{"formula": "Au5Zn2Ga2", "sg": "C2/m", "case": "(110) surface, 7.8 Å film", "xc": "DFT (r2SCAN)", "work function [eV]": 4.7}
{"formula": "CaZn2Sb2", "sg": "Amm2", "case": "(110) surface, 12.2 Å film", "xc": "DFT (LDA)", "remark": "doubtful: the cells may differ in a second way, such as a distortion that only some of them made, so their differences needn't come from the stated change", "ionization potential [eV]": 4.4}
{"formula": "As1 Ga1 In2 Sb2", "sg": "I-4m2, no. 119", "case": "(100) facet, t_film = 6.6 Å", "xc": "mBEEF", "electron affinity [eV]": 4.6}
{"formula": "intermetallic Ti₄CrGa₃", "sg": "I4/mmm, no. 139", "case": "(100) facet, t_film = 4.3 Å", "xc": "hybrid DFT (HSE06)", "computed band gap [eV]": 0.0}
{"formula": "HfPtS₄ (hafnium platinum sulfide)", "sg": "P-3m1, no. 164", "case": "neutral Pt vacancy defect, 24-atom supercell, elemental reference states", "xc": "DFT (LDA)", "remark": "doubtful: it includes the strain energy of another functional's geometry", "formation energy [eV]": 4.1}
{"formula": "intermetallic MgY₂Ag", "sg": "P4/mmm, no. 123", "case": "(110) facet, t_film = 7.8 Å", "xc": "HISS", "density of states within about 0.2 eV of the Fermi level [states/eV per atom]": 0.934}
{"formula": "TiFeO₄ (titanium iron oxide)", "sg": "I-4m2, no. 119", "case": "Co replacing Fe, 1-in-5 replacement", "xc": "DFT (PBEsol)", "substitution energy [eV]": 0.9}
{"formula": "intermetallic Ag₇Al₃", "sg": "P-1, no. 2", "case": "Pb replacing Al (next to 12 Ag), 1-in-9 replacement", "xc": "DFT (r2SCAN)", "lattice constant a [Å]": 4.158, "lattice constant b [Å]": 5.718, "lattice constant c [Å]": 7.692, "mean distance from the doped site to its 12 nearest neighbours [Å]": 3.002, "change in volume per atom [%]": 2.832}
{"formula": "Ge1 Mo1 Pt2 Si2", "sg": "Pmc2₁, no. 26", "case": "(110) facet, t_film = 9.8 Å", "xc": "TM", "computed band gap [eV]": 0.0}
{"formula": "intermetallic TiVAl₂", "sg": "I4/mmm, no. 139", "case": "(100) facet, t_film = 9.6 Å", "xc": "hybrid DFT (HSE06)", "work function [eV]": 4.2}
{"formula": "FeRh2Al3", "sg": "P4/mmm", "case": "(110) surface, 8.3 Å film", "xc": "DFT (r2SCAN)", "work function [eV]": 4.8}
{"formula": "alpha-quartz silica", "sg": "P3₂21, no. 154", "case": "(0001) facet, t_film = 9.1 Å", "expt.": "SiO2 (phase not stated): electron affinity 0.9 eV", "xc": "DFT (LDA)", "electron affinity [eV]": 4.5}
{"formula": "Fe₃B₂ (iron boride)", "sg": "Immm, no. 71", "xc": "DFT (PBEsol)", "magnetic moment [μB/atom]": 1.0}
{"formula": "In1 S4 Se4 Ta4", "sg": "F-43m, no. 216", "case": "(001) facet, t_film = 5.2 Å", "xc": "DFT (PBEsol)", "work function [eV]": 4.4}
{"formula": "MgCoO₃ (magnesium cobalt oxide)", "sg": "R-3, no. 148", "case": "(0001) facet, t_film = 9.0 Å", "xc": "DFT (r2SCAN)", "work function [eV]": 7.3}
{"formula": "intermetallic WRuCu₂Al₆", "sg": "Amm2, no. 38", "xc": "DFT (r2SCAN)", "lattice constant a [Å]": 4.313, "lattice constant b [Å]": 4.274, "lattice constant c [Å]": 15.18}